* TlAlCr2O8 [C2/m]: r2SCAN+rVV10 net magnetic moment μ 0.00 μB/atom
* Y2CrO4 [I4/mmm], double counting: following, kelvin: 600: PBEsol+DMFT at 600 K, paramagnetic paramagnetic bandgap Eg calculated with DMFT 2.6 eV, largest long-lived local moment along one axis in paramagnetic DMFT 3.8 μB, maximum root-mean-square z component of the instantaneous local moment in DMFT 3.87 μB